First-principles data

We ran rev-vdW-DF2 on CHC on the Co/Si-terminated CoSi(100) surface at an initial Si adatom coverage of 15.4 nm⁻² (A = 1.17 nm²) (remark: the surface itself rearranges) and found that its q_ads (Bader) is -2.78 e, its adsorbate-induced work function change is 0.05 eV and its highest harmonic vibrational frequency of the adsorbate is 2959 cm⁻¹.

We ran HSE06 ΔSCF on r²SCAN+rVV10 geometries on an F atom (bonded to C; one of 5 alike) of intact adsorbed hexafluoroacetylacetone (enol) on bare monoclinic HfO2(-111) (coverage 0.76 per nm²) (remark: its lab check passed, but had no case like this; at best metastable, as a reacted form is lower) and found that its F 1s XPS binding energy referred to the vacuum level of the surface before adsorption and calibrated to a single measured peak is 693.44 eV.

We ran HSE06 on r²SCAN geometries on an O atom (bonded to 3 In at 2.08 to 2.30 Å) in In2O3 in the amorphous phase (defect-free quenched configuration #3) (remark: such values missed their lab check; a learned potential made the glass; the sign means little, as η is near 1) and found that its ¹⁷O quadrupole coupling C_Q (eQV_zz/h) is 6.23 MHz.

When solid C8H5F15Si (SMILES CC[Si](C(F)(F)C(F)(F)F)(C(F)(F)C(F)(F)F)C(F)(F)C(F)(F)F) (molecular crystal structure, sp. gr. P212121, primitive cell containing 4 f.u.) is calculated with rev-vdW-DF2 (remark: this method missed its lab check on differences between like compounds; this functional's sublimation energies depend on the pseudopotentials), the ΔE_sub (static, no vibrations) is 75.9 kJ/mol, the ΔH_subl at 298 K (est., static energy less 2RT) is 71.0 kJ/mol, the static sublimation energy without molecular relaxation is 79.3 kJ/mol and the energy of the gas-phase optimised molecule relative to the isolated molecule in its crystal conformation is -3.4 kJ/mol.

We ran B3LYP-D4/C-PCM with no outer waters on [ScF3(H2O)3] in aqueous solution (S = 0 state in an octahedral environment) and found that its O–H bond length for the most positively charged H is 0.971 Å, its zero-point vibrational energy (ZPVE) is 201.5 kJ/mol and its number of atoms directly bonded to the scandium atom is 6.

When a C atom (bonded to H and 2 C; one of 4 alike) of intact adsorbed MgCp2 on bare NiAl (110) substrate (coverage = 1.08/nm2) is calculated with r²SCAN ΔSCF on r²SCAN+rVV10 geometries (remark: not checked against measurements; partly dissociated, with a bond stretched by over 18%), the core-level C 1s binding-energy shift (relative to C bonded to H, 2 C and Mg in gaseous MgCp2, after adding the adsorbate-free surface's work function) is -1.26 eV, the initial-state part of the C 1s shift (relative to C bonded to H, 2 C and Mg in gaseous MgCp2, after adding the adsorbate-free surface's work function) is 1.39 eV and the final-state (screening) part of the C 1s shift (relative to C bonded to H, 2 C and Mg in gaseous MgCp2, after adding the adsorbate-free surface's work function) is -2.65 eV.

We ran r2SCAN meta-GGA on an O atom (neighbours Zn at 2.07 Å (which has 4 O), In at 2.08 Å (5 O), In at 2.11 Å (6 O), Zn at 2.21 Å (5 O); 2.52 Å from the defect) at interstitial H (charge 0; as H on metal; nearest metals Zn at 1.7 Å, Zn at 1.8 Å, Zn at 2.9 Å, In at 3.1 Å and Zn at 3.2 Å) in amorphous In-Zn-O with In:Zn = 1:2 (remark: a learned potential made the glass; this form is never the stable one in HSE06) and found that its s-like net spin within the atom's PAW radius is 0.004 electrons and its p spin population ρp inside the atom's PAW sphere is 0.085 electrons.

We ran ωB97M-V//ωB97X-D3(BJ) on gaseous FeF3 (name: iron trifluoride) and found that its Fe-centred 3d character of the orbital holding the additional electron in the structurally relaxed anion is 83 %, its Fe-centred 4s character of the orbital holding the additional electron in the structurally relaxed anion is 14 % and its excess-electron orbital RMS radius (optimised anion) is 1.0 Å.

We ran rev-vdW-DF2 on Ru(0001) with adsorbed BN and found that its q_ads (Bader) is -0.71 e, its Δφ on adsorption at 1.02 nm² per adsorbate is 0.10 eV and its highest harmonic vibrational frequency of the adsorbate is 1155 cm⁻¹.

When Mg and Si co-doped wurtzite AlN (8.33% and 8.33% of cation sites, respectively) ((0001) film, equibiaxial strain -1%, one SQS realization, cell contents Al40Mg4Si4N48) is calculated with DFT-LDA (remark: not checked against measurements), the stiffened longitudinal acoustic velocity along c is 10.97 km s⁻¹.

We ran DD-RSH-CAM on a Ge substitutional on Zr in ferroelectric orthorhombic ZrO2 and found that its (0/-2) defect level above the top of the valence band is 4.55 eV and its (0/-2) defect level below the bottom of the conduction band is 1.91 eV.

When F–P bond scission in PF* to give F* and P* on Si-terminated hexagonal MoSi2(10-11) is calculated with optB88-vdW//rev-vdW-DF2 (remark: the same calculation in rev-vdW-DF2 missed its lab check), the activation energy (Ea) relative to the adsorbed reactant state is 0.32 eV.

When La on Ga's site in ZnInGaO4 (R3m) (ordered model, neutral, 1e20 defects/cm³) is calculated with r²SCAN + T-matrix and Boltzmann transport (remark: this method missed its lab check; the real, disordered material conducts heat much less well), the κL (⊥ c, 300 K) is 19.6 W/(m·K) and the c-axis lattice thermal conductivity κL at 300 K is 15.6 W/(m·K).

When an O vacancy near the interface of nitrided SiO2 on the polar faces of 4H-SiC (0.4 Å into the amorphous SiO2 from interface 1, the Si face, (0001), of 4H-SiC against nitrided SiO2, total charge 0, reaction: Si-Si + H2 → Si-H + H-Si) is calculated with r2SCAN meta-GGA (remark: one path at one site in one model; may include a change elsewhere in the stack; not checked against measurements), the energy change from the isolated neutral site and gaseous H2 to the initial state is 0.02 eV, the transition-state energy relative to the isolated neutral site and gas-phase H2 is 1.86 eV and the FS energy referenced to the separated reactants, neutral site and gas-phase H2 is -0.32 eV.

When the gas-phase oxidative addition MoCp(CO)(NO) + SiH2Cl2 → MoH(SiHCl2)Cp(CO)(NO) is calculated with ωB97X-D3(BJ), the separation between the Si and H atoms of the second reactant's reacting bond is 1.47 Å, the Mayer bond order of the second reactant's reacting silicon–hydrogen bond is 0.94 and the Hirshfeld charge of the silicon atom in the second reactant is 0.35 e.

We ran r²SCAN+rVV10 on the reaction Hacac → acac* + H* (by O-H scission; Hacac = acetylacetone (enol)) on model native oxide of Mo: a-MoO3, 4.1 OH nm⁻² (supercell area of 1.46 nm²) (remark: one patch of a glass that a learned potential made; the product is barely a minimum) and found that its final-state (FS) bond length of the new H–O bond is 1.05 Å and its final-state (FS) bond length of the new O–Mo bond is 1.91 Å.

When the gas-phase reaction PMe2(nPr) → PMe2 + nPr is calculated with a collision-limit estimate on CCSD(T)//PBE0-D3(BJ) (remark: not checked against measurements), the upper bound on log10(k∞/s⁻¹) at 200 °C is -13.1, the upper bound on log10(k∞/s⁻¹) at 300 °C is -7.3 and the upper bound on log10(k∞/s⁻¹) at 400 °C is -3.3.

We ran PBE0-D3(BJ)/SMD//B3LYP-D4 on Si–O bond cleavage in SiF3-OSi(OH)F2 (a cluster model of SiO2) by HF2⁻ in aqueous solution (3 additional explicit water molecules, 1 M etchant, associative mechanism) (remark: this method missed its lab check) and found that its ΔGPC relative to isolated reactants (T = 25 °C) is -52.7 kJ/mol.

When WSe2 (5 ML, layer sequence AbA CaC AbA CaC AbA) (anion positions in capital letters, lowest atomic plane first) is calculated with r²SCAN+rVV10 (remark: not checked against measurements), the interlayer binding energy Eb per interface is 21.87 meV/Å^2.

When the gas-phase dissociative ionization e⁻ + AsCl3 → AsCl2 + Cl⁺ + 2 e⁻ is calculated with PBE0-D3(BJ)//ωB97X-D3(BJ) (remark: not checked against measurements), the thermochemical reaction threshold ΔE(0 K) is 16.13 eV.

When a Ga atom (bonded to 4 O; 2.84 Å from the defect) at an O vacancy (charge +2; the missing O was bonded to 1 In, 1 Ga and 1 Zn; nearest metals In at 2.2 Å, Zn at 2.3 Å, Ga at 2.8 Å, Zn at 3.1 Å and Zn at 3.4 Å) in a-In–Ga–Zn–O with cation ratio In:Ga:Zn = 1:1:4 is calculated with r2SCAN meta-GGA (remark: not checked against measurements; a learned potential made the glass; without the cell's charged background, about 0.2 eV higher per unit of positive charge; with the core hole its sign may differ), the Ga 1s BE shift (initial state only) vs. mean Ga BE of the defect-free film is 0.19 eV and the initial-state Ga 1s core-level binding energy shift relative to the same atom in the defect-free structure is 0.27 eV.

We ran B2GP-PLYP-D3(BJ)//ωB97X-D3(BJ) on the gas-phase dissociative electron attachment e⁻ + CF2=CH → CF2⁻ + CH (parent molecule: 2,2-difluorovinyl radical) (remark: not checked against measurements) and found that its thermochemical reaction threshold ΔE(0 K) is 4.69 eV.

We ran r2SCAN meta-GGA on an O-site vacancy in β-Ga2O3 (charge +2, on the Ga site with 4 O at 1.84 to 1.87 Å and the O site with 4 Ga at 1.87 to 2.08 Å, atom: O with 4 Ga at 1.89 to 2.06 Å, 2.1 Å from the defect) and found that its net Bader charge on O in the ground state is -1.30 e and its Bader charge difference Δq of O (defective minus pristine crystal) is 0.00 e.

We ran RPBE on 4-atom gold cluster on the (100) surface of copper (most stable structure located, not reacted with the substrate) (remark: the same calculation in r2SCAN+rVV10 missed its lab check; a larger cell may hold a lower, longer shape) and found that its −E_form per atom of the adsorbed cluster, relative to isolated adatoms (positive = stable) is 0.03 eV, its adatom detachment energy (one atom, final state an isolated adatom) is -0.04 eV, its ΔE per atom relative to bulk metal is -0.24 eV, its cohesive energy per atom of the adsorbed cluster, including its bonding to the surface, vs. free atoms (positive = bound) is 2.70 eV and its binding energy relative to separate adsorbed clusters of 2 and 2 atoms (positive if bound) is 0.02 eV.